| formula | symmetry | case | theory | remark | result |
|---|---|---|---|---|---|
| α-Al2O3 | R-3c | Pb on Al's site, in its lowest form at each charge | HSE06 | the supercell may bias an open shell's anisotropy; not checked against measurements | minimum principal component of the elastic dipole tensor for q = 0 (positive = expansive) 18.3 eV; second-largest principal component of the elastic dipole tensor for charge state 0 (positive if the defect expands the lattice) 28.3 eV; largest principal value of the elastic dipole tensor in charge state 0 (positive for lattice expansion) 28.3 eV |
| In-Ga-Zn oxide (amorphous, 1:2:1 metal atomic ratio) | - | O vacancy holding one H (charge 0; as H on metal; the missing O was bonded to 2 Ga and 1 Zn; nearest metals Zn at 1.7 Å, Ga at 1.9 Å, Ga at 1.9 Å, Ga at 3.1 Å and Zn at 3.3 Å) | HSE06 on r2SCAN geometries | not checked against measurements; a learned potential made the glass; it may ionize in a larger cell; this form is never the stable one in HSE06 | rms width of the whole ESR spectrum from In, Ga and H hyperfine coupling 93.5 mT; standard deviation of the full EPR spectrum due to In, Ga and H hyperfine splittings excluding the largest-contributing nucleus 29.9 mT; spin-density participation ratio normalised to a cell of about 170 atoms 0.038 |
| corundum-type Ga2O3 | - | point defect Ca(Ga) | r2SCAN | this charge state isn't settled | QTAIM charge of the Ca atom with the defect in the +3 charge state 1.55 e |
| the aqueous cleavage of the Si-O bond of Si(OH)3-OSi(OH)3 (a cluster model of SiO2) by HF | - | 4 further explicit waters, etchant at 1 mol/L, associative path | ωB97M-V/C-PCM//B3LYP-D4 | this method missed its lab check; the change with temperature is unreliable | lg(k/s⁻¹) per bond from Eyring theory at 80 °C and c(etchant) = 1 mol/L 1.6 |
| wurtzite ZnO co-doped with Li (16.7% of cation sites) and Sc (16.7% of cation sites) | - | stress-free, one quasi-random Zn32Li8Sc8O48 cell, uniform polarization reversal through the layered hexagonal structure | r2SCAN+rVV10 | not checked against measurements | energy barrier to polarisation reversal, ΔE_b 22.1 meV per formula unit; total energy change on polarization reversal with the dopant configuration frozen 3.9 meV per formula unit; ferroelectric polarization P_s along c, half of the total reversal 2P_s 65.3 μC cm⁻² |
| O diffusion along the coincidence interface of Mo(110) with N-terminated wurtzite AlN(000-1) | - | matched at 6:5 surface cells, rotated by 19.5°, AlN strained by 1.4% and -0.6% | RPBE | the same calculation in r2SCAN missed its lab check; an idealized interface | segregation energy, E_seg, with respect to the most stable bulk site in Mo (negative for attraction) -2.42 eV |
| a-In-Ga-O (cation ratio In:Ga = 2:1) | - | Ga atom (neighbours O at 1.83, 1.86, 2.08 and 2.11 Å; H at 1.54 Å; nearest metal In at 3.20 Å; 1.54 Å from the defect) at an O vacancy holding two H (charge 0; as two H on metals; the missing O was bonded to 1 In and 2 Ga; nearest metals Ga at 1.9 Å, Ga at 2.0 Å, In at 2.5 Å, In at 3.1 Å and In at 3.3 Å) | LAK ΔSCF on r2SCAN geometries | not checked against measurements; a learned potential made the glass | Ga 2p BE shift vs. mean Ga BE of the defect-free film -0.36 eV |
| monoclinic ZrO2 | P21/c | C(O)–Si(Zr) center, in its lowest form at each charge | HSE06 | not checked against measurements | defect relaxation volume in charge state +3 at E_F = E_VBM 1.3 Å3; relaxation volume in charge state +3 with the Fermi level at the conduction band minimum -0.5 Å3 |
| wurtzite AlN | - | point defect As(Al), net spin 0 μB at charge 0 and 1 μB at charge -1 | HISS | one charge is never the lowest (negative U); this method missed its lab check | acceptor level (0/−) above E_v 5.19 eV; acceptor level (0/−) below E_c 1.42 eV |
| (NH2 + H)/Si(100)-(2×1) (one pair per dimer, all NH2 on one side of the row) | - | O atom (bonded to 2 Si of the surface; O-surface Si 1.65 to 1.67 Å) of reacted RuO4 (split into ORu (on Si) and 3 × O (on Si)), coverage 0.85 per nm² | HSE06 ΔSCF on r2SCAN+rVV10 geometries | not checked against measurements; other products may be lower | O 1s binding energy minus that of O bonded to Ru in gaseous RuO4 -4.03 eV |
| defect complex of an oxygen vacancy and an added fluorine atom near the a-Al2O3/a-SiO2 heterointerface | - | 2.1 Å into the amorphous Al2O3 from interface 1 | HISS | one site in one model; includes a wider rearrangement of the stack; not checked against measurements | energy required to remove the F atom to a free atom, with the Fermi level at the CBM of amorphous Al2O3 7.16 eV |
| adsorbed Al(CH3)2Cl on the Al-terminated γ-phase TiAl(110) slab with a preadsorbed I coverage of 6.6 nm⁻² | - | 1.37 nm² cell | rev-vdW-DF2 | the surface itself rearranges; the layer rearranges into a higher form than its reference, and a lower one may exist; an adsorbed state may be short-lived; may include a further rebuilding of the surface | Bader charge on the adsorbate (net) -0.09 e; work function change upon adsorption, ΔΦ -0.09 eV; highest harmonic vibrational frequency of the adsorbate 3020 cm-1 |